First-principles data

LDA predicts that BaAu2SnS2Se2 (No. 5) has a calculated band gap of 0.52 eV.